Computed values

1. Na₄V₂O₇ in C2/c: r²SCAN computed band gap 3.97 eV
2. DyPt₂Ge₂ in P4/nmm: r²SCAN mean atomic volume 18.3 Å³/atom